Calculated properties

A neutral palladium-site vacancy (8-fold site) in Pd₃AgCu₂ (No. 123) (vs. pure elements, 24 atoms/cell) was studied in r²SCAN, where its formation energy equals 1.30 eV.
Within PBEsol, A15 Ta₃Au is found to have a mean density of states in a window of roughly ±0.4 eV centred on EF of 1.095 states/eV per atom.
Within r²SCAN+D3(BJ), a sheet of Ca2FeO3Br (P4/nmm) (1 layer) (remark: not the ground state) is found to have an enthalpy of formation of -2.54 eV/atom.
Within PBEsol, the (100) facet of PrRuGe (No. 129) (4.2 Å thick) is found to have a net magnetic moment μ of 0.60 μ_B/atom.
Within HSE06, RbAlSe₂ (No. 15) is found to have a strong-absorption onset (α = 10 μm⁻¹) of 4.792 eV, a power reflection coefficient at 589 nm of 11.43 %, an index of refraction at 589 nm of 2.022, an extinction coefficient at 589 nm of 0.000, an index of refraction at 193 nm of 2.596 and an extinction coefficient at 193 nm of 1.144.
Experiment gives undoped SnO2 (rutile, P42/mnm) a band gap of 3.5 eV. Substitutional manganese on the tin site in cassiterite (stannic oxide) (1/8 substitution) was studied in LDA, where its computed largest energy gap near the Fermi level equals 1.026 eV and its computed energy gap between occupied and unoccupied states equals 1.026 eV.
A neutral oxygen-site vacancy (2-fold site) in beta-nickel(II) oxalate (28 atoms per supercell) was studied in SCAN+rVV10 (remark: not the ground state), where its net spin magnetisation per cell equals 8 μB and its largest on-site spin moment equals 1.724 μB.
Within r²SCAN+rVV10, the (010) facet of Cr₅Fe₃ (No. 65) (9.9 Å thick) (remark: doubtful) is found to have a vacuum work function of 4.98 eV.
Within PBEsol, substitutional germanium on the tin site in SnHgS₂ (No. 164) (1/9 substitution) is found to have a substitutional energy of 0.57 eV.
In5Ga3P4As4 (P3m1) was studied in HSE06 (remark: doubtful: the result may owe much to the strain of another method's geometry), where its computed largest energy gap near the Fermi level equals 0.858 eV and its computed energy gap between occupied and unoccupied states equals 0.858 eV.
Within PBEsol, C substituting for N (site 8 of 8) in Hf2Zr5TaN8 (P1) (1 in 16) is found to have a mean density of states in a window of roughly ±0.4 eV centred on EF of 0.268 states/eV per atom.
Substitutional mercury on the cadmium site in Cu₂CdO₄ (No. 88) (1/4 substitution) was studied in PET-OMAD-S+D3(BJ) (machine-learned potential), where its substitutional energy equals 1.81 eV.
Within HSE06, substitutional silver on the platinum site (next to 12 Pt) in Pt₇Pd (No. 225) (1/28 substitution) is found to have a substitutional energy of 0.28 eV.
Within r²SCAN, the (100) facet of ordered Sn₀.₅Ge₀.₅O₂ (No. 47) (7.6 Å thick) is found to have a VBM depth below vacuum of 6.81 eV.
Sr substituting for La in LaY3O6 (R3) (1 in 4) was studied in r²SCAN, where its computed largest energy gap near the Fermi level equals 4.824 eV and its computed energy gap between occupied and unoccupied states equals 0.000 eV.
Within HSE06, substitutional phosphorus on the selenium site (next to 3 Cu and 1 Ta) in Cu₆TaNbSe₈ (No. 119) (1/16 substitution) is found to have a computed largest energy gap near the Fermi level of 1.941 eV and a computed energy gap between occupied and unoccupied states of 0.000 eV.
A neutral cesium-site vacancy in CsKNa₂Te₂ (No. 99) (vs. pure elements, 24 atoms/cell) was studied in WC (remark: doubtful: it includes the strain energy of another functional's geometry), where its formation energy equals 3.23 eV.
The (11-20) surface of Ta2Nb2CN (P3m1) (9.3 Å film) was studied in r²SCAN+rVV10, where its vacuum work function equals 3.62 eV.
Within PBEsol, a neutral platinum-site vacancy (site 2 of 4) in Y₂TaPt₉ (No. 123) (vs. pure elements, 24 atoms/cell) is found to have a formation energy of 1.61 eV.
Within MS0, substitutional zinc on the silicon site in Mg₃Y₃PtSi₂ (No. 157) (1/12 substitution) (remark: doubtful: it includes the strain energy of another functional's geometry) is found to have a substitutional energy of 1.18 eV.
Within HSE06, the (100) facet of In₂BSb₃ (No. 119) (4.2 Å thick) is found to have a VBM depth below vacuum of 4.54 eV.
Within HSE06, a neutral chlorine-site vacancy in RbMgIrCl₆ (No. 149) (27 atoms per supercell) is found to have a computed largest energy gap near the Fermi level of 2.834 eV, a computed energy gap between occupied and unoccupied states of 2.834 eV, a net spin magnetisation per cell of 1 μB and a largest on-site spin moment of 0.648 μB.
AgCuNiSn (No. 166) was studied in r²SCAN+rVV10, where its mean density of states in a window of roughly ±0.4 eV centred on EF equals 0.399 states/eV per atom.
Substitutional aluminum on the nickel site in Sr₂NiCuSb₂ (No. 187) (1/4 substitution) was studied in PBEsol, where its substitutional energy equals 0.00 eV.